First-principles data

PBEsol run on AcBC2N2 (P-1) finished: mean atomic volume = 14.8 A^3/atom
r2SCAN run on ScPt2Sn2 (P63/mmc, #194) finished: formation energy from the elements = -0.84 eV/atom
DD-r2SCANH with spin-orbit coupling run on Lu10O11(SeO3)4 (P1) finished: energy by which the lowest direct gap exceeds the band gap with the DD-r2SCANH functional = 0.01 eV
r2SCAN run on TaSeBr (C2/m, #12) finished: formation energy from the elements = -0.95 eV/atom
r2SCAN+U run on Cs3RbNi2O6 (Pm) finished: mean atomic volume = 21.6 A^3/atom
r2SCAN+U linear response, Monte Carlo run on lanthanum orthoferrite (LaFeO3), transition: Néel finished: AFM transition temperature T_N from linear-response Jij = 568 K [experimental value: Néel temperature 740 K (orthoferrite, canted antiferromagnet, printed as Tc)]
r2SCAN run on Si3H3OBr7·2H2O (P1, #1) finished: mean atomic volume = 23.2 A^3/atom
PBE run on Pt5In6 (P4/mmm, #123) finished: computed band-gap energy = 0.00 eV
r2SCAN+rVV10 run on RbYO2 (R-3m, #166) finished: computed band-gap energy = 4.11 eV
vdW-DF-cx run on K2HfI6 (I4/m, #87) finished: formation energy from the elements = -1.18 eV/atom
r2SCAN+rVV10 run on K4ZnAs2 (R-3m) finished: D_calc = 2.47 g/cc, energy above the convex hull of competing phases = -50 meV/atom, E_coh per atom = 2.21 eV/atom
r2SCAN run on RbNaPtAs2 (Pbcm, #57) finished: computed band-gap energy = 1.27 eV
r2SCAN run on Ti2FeOs (Fm-3m, #225) finished: D_calc = 10.30 g/cc, E_coh per atom = 6.05 eV/atom, electronic DOS g(EF) = 0.177 per eV per atom
r2SCAN+U run on Ni2TiO4 (Cmmm, #65) finished: maximum magnetic moment on an individual atom = 1.67 μ_B, saturation magnetisation μ_0M_s = 0.00 T, ferromagnetic stabilization energy relative to the lowest competing magnetic order = -92.2 meV per magnetic atom
r2SCAN run on RbNaCu6S4 (P-3m1) finished: mean atomic volume = 22.9 A^3/atom
r2SCAN+rVV10 run on ZrMnPO (P4/nmm, #129) finished: maximum magnetic moment on an individual atom = 2.89 μ_B, saturation magnetisation μ_0M_s = 0.00 T, spin polarization ratio at the Fermi energy (absolute value) = 0.0 %, ferromagnetic stabilization energy relative to the lowest competing magnetic order = -34 meV per magnetic atom